Ca₄PbO₅ (space group I4/m) / TM / E_f: -2.64 eV atom⁻¹
NaCaP (space group P6̄2m) / SCAN (remark: doubtful: it includes the strain energy of another functional's geometry) / E_f: -0.96 eV atom⁻¹
MgCd₃Hg₂Se₂Te₄ (space group P1) / r2SCAN+D3(BJ) / E_f: -0.55 eV atom⁻¹
Cs3AuO (space group Pm-3m) / GGA-PBEsol / E_f: -0.65 eV atom⁻¹